DFT results

Ba3La4O9 (R32); r2SCAN; directionally averaged hole effective mass (harmonic mean) 2.302 mₑ
Zr₂As (zirconium arsenide) (I4/mmm, #139); r2SCAN; V/N 19.7 A^3/atom